Calculated properties

| Crystal | Space group | Case | Theory | Result | lab value |
|---|---|---|---|---|---|
| Hf5NbC6 | P-3m1 | W substituting for Nb, 1 in 4 | DFT (r2SCAN) | cell length a 3.256 angstrom; unit cell dimension c 15.96 angstrom; average distance from the dopant site to its 6 nearest neighbors 2.236 angstrom; change in cell volume per atom -0.434 % | - |
| Al4 Mg1 O8 Zn1 | F-43m | - | DFT-PBE | cell length a 8.172 angstrom | - |
| In1 Sb1 | - | thin (100)-oriented layer, thickness: approx. 12 Å | DFT-PBEsol | cell length a 3.172 angstrom; cell length b 5.807 angstrom; average nearest-neighbor distance 3.014 angstrom; thickness between the outermost atoms 9.378 angstrom | - |
| Hf4SnGeSi2O16 | P-4m2 | - | DFT-PBE | cell length a 6.706 angstrom; unit cell dimension c 6.300 angstrom | - |
| YScGaN3 | P3m1 | Pb substituting for Ga, 1 in 4 | DFT (LDA) | cell length a 3.227 angstrom; unit cell dimension c 7.789 angstrom; average distance from the dopant site to its 6 nearest neighbors 2.279 angstrom; change in cell volume per atom 3.392 % | - |
| Cd4 S1 Se2 Te1 | P3m1 | mercury incorporated on the cadmium sublattice (HgCd) (next to 1 S and 3 Se), on 1 of 16 sublattice sites | DFT-PBEsol | cell length a 4.333 angstrom; unit cell dimension c 14.19 angstrom; average distance from the dopant site to its 4 nearest neighbors 2.638 angstrom; change in cell volume per atom 0.213 % | - |
| Ge2 Ir3 La1 | P6/mmm | - | DFT-PBEsol | cell length a 5.622 angstrom; unit cell dimension c 3.814 angstrom | - |
| N3 Sc2 Y1 | C2/m | zirconium incorporated on the yttrium sublattice (ZrY), on 1 of 5 sublattice sites | DFT-PBEsol | cell length a 5.621 angstrom; cell length b 9.702 angstrom; unit cell dimension c 3.235 angstrom; average distance from the dopant site to its 6 nearest neighbors 2.247 angstrom; change in cell volume per atom -1.691 % | - |
| Sn2SiGe3 | P3m1 | - | DFT-PBE | cell length a 4.216 angstrom; unit cell dimension c 21.20 angstrom | - |
| C1 N2 Nb2 Ta1 | Immm | - | DFT (LDA) | cell length a 3.103 angstrom; cell length b 4.378 angstrom; unit cell dimension c 9.306 angstrom; density 10.69 g/cm3; average nearest-neighbor distance 2.171 angstrom; closest atom–atom distance 2.160 angstrom | - |
| Ni3 Pd2 | C2/m | - | DFT-PBE | cell length a 8.764 angstrom; cell length b 2.669 angstrom; unit cell dimension c 6.447 angstrom; density 10.09 g/cm3; average nearest-neighbor distance 2.545 angstrom; β (conventional cell) 121.9 ° | - |
| antiperovskite Ca3AuN | - | C-for-N substitution, 25% C | DFT-PBEsol | cell length a 4.804 angstrom; average distance from the dopant site to its 6 nearest neighbors 2.440 angstrom; change in cell volume per atom 2.465 % | - |
| SnGe3O8 | Cmmm | - | DFT-PBEsol | cell length a 6.347 angstrom; cell length b 6.429 angstrom; unit cell dimension c 5.953 angstrom | - |
| C3 Hf4 N1 | P4/mmm | oxygen incorporated on the nitrogen sublattice (ON), doped at 1 in 4, biaxially strained by +1.6% in the (001) plane | DFT-PBE | cell length a 4.693 angstrom; unit cell dimension c 4.592 angstrom; average distance from the dopant site to its 6 nearest neighbors 2.392 angstrom; change in cell volume per atom 0.061 % | - |
| Co2 Fe3 | - | thin (0001)-oriented layer, thickness ≈ 8 Å, indexed as {111} in the underlying cubic cell | DFT-PBE | cell length a 4.019 angstrom; average nearest-neighbor distance 2.365 angstrom; thickness between the outermost atoms 7.017 angstrom | - |
| Mo1 S2 | - | two-dimensional crystal, biaxially strained in-plane by +1.5% | DFT (LDA) | cell length a 3.163 angstrom; thickness between the outermost atoms 3.071 angstrom | - |
| kesterite-type Cu<sub>2</sub>ZnSnS<sub>4</sub> | - | - | DFT-PBEsol | cell length a 5.382 angstrom; unit cell dimension c 10.77 angstrom; density 4.678 g/cm3; average nearest-neighbor distance 2.306 angstrom; mean S–neighbor distance (4 nearest neighbors) 2.333 angstrom | a = 5.427 Å (tetragonal), density = 4.49 g/cm³ (tetragonal) |
| Hf3Zr2N5 | C2/m | C substituting for N (next to 6 Hf), 1 in 15 | DFT-PBE | cell length a 5.597 angstrom; cell length b 3.238 angstrom; unit cell dimension c 13.33 angstrom; average distance from the dopant site to its 6 nearest neighbors 2.260 angstrom; change in cell volume per atom 0.520 % | - |
| N3 Nb1 Ti2 | Pmmm | carbon incorporated on the nitrogen sublattice (CN) (site 3 of 4), dopant: C, 16.7% | DFT (r2SCAN) | cell length a 3.053 angstrom; cell length b 4.315 angstrom; unit cell dimension c 9.162 angstrom; average distance from the dopant site to its 6 nearest neighbors 2.138 angstrom; change in cell volume per atom 0.968 % | - |
| Al2 As3 Ga1 In1 Sb1 | P1 | germanium incorporated on the antimony sublattice (GeSb) (site 2 of 2), dopant: Ge, 16.7% | DFT (r2SCAN) | cell length a 7.226 angstrom; cell length b 8.245 angstrom; unit cell dimension c 8.330 angstrom; average distance from the dopant site to its 4 nearest neighbors 2.471 angstrom; change in cell volume per atom -0.916 % | - |
| MnNiTi2O6 | R3 | - | DFT-PBE | cell length a 5.094 angstrom; unit cell dimension c 14.07 angstrom | - |
| w-BN | P6<sub>3</sub>mc | silicon incorporated on the boron sublattice (SiB), on 1 of 18 sublattice sites | DFT-PBEsol | cell length a 2.564 angstrom; unit cell dimension c 4.260 angstrom; average distance from the dopant site to its 4 nearest neighbors 1.706 angstrom; change in cell volume per atom 3.060 % | - |
| Au1 In1 Pd2 Sn1 | P3m1 | cadmium incorporated on the palladium sublattice (CdPd) (next to 3 Au, 2 In, 3 Pd and 3 Sn), on 1 of 12 sublattice sites | DFT (r2SCAN) | cell length a 4.479 angstrom; unit cell dimension c 5.657 angstrom; average distance from the dopant site to its 11 nearest neighbors 2.913 angstrom; change in cell volume per atom 1.744 % | - |
| Cu1 Ti1 | - | thin (100)-oriented layer, thickness: approx. 8 Å | DFT-PBE | cell length a 3.128 angstrom; cell length b 5.921 angstrom; average nearest-neighbor distance 2.579 angstrom; thickness between the outermost atoms 6.131 angstrom | - |
| O2 Zr1 | - | thin (100)-oriented layer, thickness: approx. 7 Å | DFT-PBEsol | cell length a 3.585 angstrom; cell length b 5.178 angstrom; average nearest-neighbor distance 2.012 angstrom; thickness between the outermost atoms 5.678 angstrom | - |
| Mo1 S1 Se1 | Cm | arsenic incorporated on the sulfur sublattice (AsS) (site 4 of 4), on 1 of 8 sublattice sites | PBE+D3(BJ) | cell length a 25.06 angstrom; cell length b 3.231 angstrom; unit cell dimension c 5.592 angstrom; average distance from the dopant site to its 3 nearest neighbors 2.525 angstrom; change in cell volume per atom -0.477 % | - |
| N2 Ti1 W1 | P-6m2 | carbon incorporated on the nitrogen sublattice (CN), dopant: C, 25% | DFT-PBEsol | cell length a 2.866 angstrom; unit cell dimension c 5.569 angstrom; average distance from the dopant site to its 6 nearest neighbors 2.155 angstrom; change in cell volume per atom 1.413 % | - |
| Al1 B1 P2 | P-4m2 | silicon incorporated on the phosphorus sublattice (SiP), on 1 of 16 sublattice sites | DFT-PBEsol | cell length a 3.455 angstrom; unit cell dimension c 5.278 angstrom; average distance from the dopant site to its 2 nearest neighbors 2.067 angstrom; change in cell volume per atom 0.096 % | - |
| Cd1 S4 Y2 | I4<sub>1</sub>/amd | indium incorporated on the cadmium sublattice (InCd), on 1 of 4 sublattice sites | DFT (r2SCAN) | cell length a 7.967 angstrom; unit cell dimension c 11.24 angstrom; average distance from the dopant site to its 4 nearest neighbors 2.583 angstrom; change in cell volume per atom 0.264 % | - |
| Co2 Pd1 | P-6m2 | - | DFT-PBEsol | cell length a 2.595 angstrom; unit cell dimension c 12.33 angstrom | - |
| ilmenite-type LiNbO<sub>3</sub> | R-3 | nitrogen incorporated on the oxygen sublattice (NO), on 1 of 24 sublattice sites | DFT-PBEsol | cell length a 5.201 angstrom; unit cell dimension c 14.21 angstrom; average distance from the dopant site to its 4 nearest neighbors 2.140 angstrom; change in cell volume per atom 0.365 % | - |
| Bi1 Br1 Cd1 S2 | C2/m | antimony incorporated on the sulfur sublattice (SbS) (4-fold site), on 1 of 12 sublattice sites | DFT-PBE | cell length a 13.25 angstrom; cell length b 4.079 angstrom; unit cell dimension c 9.958 angstrom; average distance from the dopant site to its 4 nearest neighbors 2.935 angstrom; change in cell volume per atom 3.040 % | - |